Simulation summary

When Na3AgBr4 in Pm-3m is calculated with AM05 (remark: doubtful: it includes the strain energy of another functional's geometry), the energy of mixing from AgBr and NaBr in the Fm-3m structure is 4.112 meV/atom.